First-principles data

harmonic transition-state theory on RPBE//rev-vdW-DF2 run on elementary step AlH(CH3)2* + RuCl4* → AlH(CH3)2Cl* + RuCl3* on Al/Ru-terminated RuAl(110) (remark: close to its periodic image, so may depend on the cell's size; the barrier may be too low, as DFT didn't follow the whole path) finished: log10 of the forward rate constant in s⁻¹ at 200 °C, per site at unit coverages = -1.0, log10 of the forward rate constant in s⁻¹ at 300 °C, per site at unit coverages = 1.4, log10 of the forward rate constant in s⁻¹ at 400 °C, per site at unit coverages = 3.1, log10 of the reverse rate constant in s⁻¹ at 300 °C, per site at unit coverages = 9.8
harmonic transition-state theory on optB88-vdW//rev-vdW-DF2 run on reaction Hf(CH3O)(MeCp)2(CH3)(NH2)* → Hf(CH3O)(MeCp)2(NH2)* + CH3* on Hf/N-terminated HfN(100) (remark: the same calculation in rev-vdW-DF2 missed its lab check on barriers; only an estimate, as no saddle converged) finished: log10 of the rate constant of the forward reaction in s⁻¹ at 200 °C = 3.4, log10 of the rate constant of the forward reaction in s⁻¹ at 300 °C = 5.1, log10 of the rate constant of the forward reaction in s⁻¹ at 400 °C = 6.3, log10 of the reverse rate constant in s⁻¹ at 300 °C, per site at unit coverages = -5.4
harmonic transition-state theory on rev-vdW-DF2 run on reaction Ni(CH2CHCH2)(Cp)* → Ni(CH2CHCH2)* + (Cp)* on Ni/Si-terminated NiSi(111) precovered with 7.8 Ni per nm², A = 1.16 nm² (remark: this method missed its lab check on clean surfaces' barriers; an adsorbed state may be short-lived; only an estimate, as no saddle converged; may be too fast, as any rise to the separated fragments isn't counted) finished: log10 of the rate constant of the forward reaction in s⁻¹ at 200 °C = 12.2, log10 of the rate constant of the forward reaction in s⁻¹ at 300 °C = 12.4, log10 of the rate constant of the forward reaction in s⁻¹ at 400 °C = 12.5
harmonic transition-state theory on RPBE//rev-vdW-DF2 run on reaction Ru(dmpd)2* → Ru(dmpd)* + dmpd* on Ru(0001) precovered with 5.0 H per nm², 1.59 nm² cell, dmpd: 2,4-dimethylpentadienyl (remark: the barrier may be far too high, as the path may not begin at the reactant's lowest pose; the search may have missed a lower arrangement of the layer; DFT didn't follow the whole path; the saddle is mainly another motion than the bond's breaking; may be too fast, as any rise to the separated fragments isn't counted; the reactant is unbound in this method, so this means little) finished: log10 of the rate constant of the forward reaction in s⁻¹ at 200 °C = 1.3, log10 of the rate constant of the forward reaction in s⁻¹ at 300 °C = 3.3, log10 of the rate constant of the forward reaction in s⁻¹ at 400 °C = 4.7
harmonic transition-state theory on rev-vdW-DF2 run on CH2CCH* → CHCCH* + H* on Rh(100) (remark: this method missed its lab check on barriers) finished: log10 of the rate constant of the forward reaction in s⁻¹ at 200 °C = 6.1, log10 of the rate constant of the forward reaction in s⁻¹ at 300 °C = 7.3, log10 of the rate constant of the forward reaction in s⁻¹ at 400 °C = 8.2, log10 of the reverse rate constant in s⁻¹ at 300 °C, per site at unit coverages = 7.5
harmonic transition-state theory on RPBE//rev-vdW-DF2 run on Rh(CO)2* → Rh(CO)* + CO* on Al(CH3)-precovered (5.9 nm⁻²) Al/Rh-terminated RhAl(110), A = 1.01 nm² (remark: the saddle has no imaginary mode on a rigid slab) finished: log10 of the rate constant of the forward reaction in s⁻¹ at 200 °C = 6.8, log10 of the rate constant of the forward reaction in s⁻¹ at 300 °C = 7.8, log10 of the rate constant of the forward reaction in s⁻¹ at 400 °C = 8.6
harmonic transition-state theory on rev-vdW-DF2 run on reaction Ir(cyclo[CH2CH2CHCHCH2CHCHCH])(Cp)* → Ir(Cp)* + cyclo[CH2CH2CHCHCH2CHCHCH]* on Ir(100) (remark: this method missed its lab check on barriers; an adsorbate's ring lies on the surface, and has nearly left its metal; a much lower path may exist; an earlier saddle may be higher) finished: log10 of the rate constant of the forward reaction in s⁻¹ at 200 °C = -3.4, log10 of the rate constant of the forward reaction in s⁻¹ at 300 °C = -0.5, log10 of the rate constant of the forward reaction in s⁻¹ at 400 °C = 1.5
harmonic transition-state theory on optB88-vdW//rev-vdW-DF2 run on reaction CoCp2* → Co(cyclo[CCHCHCHCH])(Cp)* + H* on Co/Si-terminated CoSi(100) precovered with 10.2 H per nm², A = 1.56 nm² (remark: the same calculation in rev-vdW-DF2 missed its lab check on clean surfaces' barriers; includes a transfer of charge that depends on the cell, and is probably overstated; may be too fast, as any rise to the separated fragments isn't counted) finished: log10 of the rate constant of the forward reaction in s⁻¹ at 200 °C = 6.9, log10 of the rate constant of the forward reaction in s⁻¹ at 300 °C = 7.8, log10 of the rate constant of the forward reaction in s⁻¹ at 400 °C = 8.5